crystal	space group	measured	functional	result
monoclinic CdFe₁₅TiGe₇O₃₂	Cm, no. 8	-	HSE06	crystal density 5.50 g/cm³; formation energy ΔE_cp relative to the most competing phases 28 meV per atom
uvarovite (Ca₃Cr₂Si₃O₁₂)	-	density 3.8 g/cm³ (garnet (uvarovite))	r2SCAN+U	crystal density 3.84 g/cm³
Lu2O2Te	Pnma	-	r2SCAN	crystal density 9.12 g/cm³; formation energy ΔE_cp relative to the most competing phases -72 meV per atom; cohesive energy (E_coh) 6.49 eV atom⁻¹
orthorhombic OsTe₂	Pnnm, no. 58	-	rev-vdW-DF2	crystal density 10.55 g/cm³; formation energy ΔE_cp relative to the most competing phases -49 meV per atom